neptunium(IV) selenite (#14)
functional: DFT (r2SCAN)
elastic shear modulus: 28.4 GPa
elastic modulus: 71.1 GPa
Poisson's ratio ν: 0.25
mass density: 6.13 g/cm^3
B: 42.1 GPa
universal anisotropy index A^U: 1.2

SrY2GeN4 (#63)
functional: DFT (r2SCAN)
elastic shear modulus: 87.0 GPa
elastic modulus: 215 GPa
Poisson's ratio ν: 0.24
mass density: 5.51 g/cm^3
B: 136 GPa
universal anisotropy index A^U: 0.21

Zr6IrPt (#139)
functional: DFT (r2SCAN)
elastic shear modulus: 54.0 GPa
elastic modulus: 142 GPa
Poisson's ratio ν: 0.31
mass density: 9.46 g/cm^3
B: 124 GPa
universal anisotropy index A^U: 0.36

Tl5Nb2S4Br9 (#71)
functional: r2SCAN+rVV10
elastic shear modulus: 9.6 GPa
elastic modulus: 25.4 GPa
Poisson's ratio ν: 0.32
mass density: 5.96 g/cm^3
B: 23.6 GPa
universal anisotropy index A^U: 1.8

Cs2AgP (#63)
functional: r2SCAN+rVV10
elastic shear modulus: 8.3 GPa
elastic modulus: 22.1 GPa
Poisson's ratio ν: 0.34
mass density: 4.97 g/cm^3
B: 22.2 GPa
universal anisotropy index A^U: 3.7

YNi3Ga2 (P6/mmm)
functional: DFT (r2SCAN)
elastic shear modulus: 64.9 GPa
elastic modulus: 169 GPa
Poisson's ratio ν: 0.30
mass density: 7.63 g/cm^3
B: 138 GPa
universal anisotropy index A^U: 0.03

BaEr2ZnO5 (Pnma)
functional: DFT (r2SCAN)
elastic shear modulus: 73.1 GPa
elastic modulus: 188 GPa
Poisson's ratio ν: 0.29
mass density: 8.46 g/cm^3
B: 145 GPa
universal anisotropy index A^U: 0.63

Y6MgAl5 (Cmmm)
functional: DFT (r2SCAN)
elastic shear modulus: 40.9 GPa
elastic modulus: 101 GPa
Poisson's ratio ν: 0.23
mass density: 4.01 g/cm^3
B: 62.9 GPa
universal anisotropy index A^U: 2.6

HfZr2Pd4P4 (#6)
functional: DFT (r2SCAN)
elastic shear modulus: 67.5 GPa
elastic modulus: 176 GPa
Poisson's ratio ν: 0.30
mass density: 8.18 g/cm^3
B: 147 GPa
universal anisotropy index A^U: 0.27

Y3CuSnSe7 (#173)
functional: DFT (r2SCAN)
elastic shear modulus: 24.7 GPa
elastic modulus: 64.4 GPa
Poisson's ratio ν: 0.30
mass density: 5.66 g/cm^3
B: 53.2 GPa
universal anisotropy index A^U: 0.25
experiment: density = 5.8564 g/cm³ (hexagonal, calculated from X-ray cell)

Sc2MgIr4Al (#123)
functional: DFT (r2SCAN)
elastic shear modulus: 93.0 GPa
elastic modulus: 240 GPa
Poisson's ratio ν: 0.29
mass density: 12.4 g/cm^3
B: 188 GPa
universal anisotropy index A^U: 0.03

La6PS5 (C2/m)
functional: r2SCAN+rVV10
elastic shear modulus: 45.2 GPa
elastic modulus: 115 GPa
Poisson's ratio ν: 0.27
mass density: 5.53 g/cm^3
B: 85.4 GPa
universal anisotropy index A^U: 1.9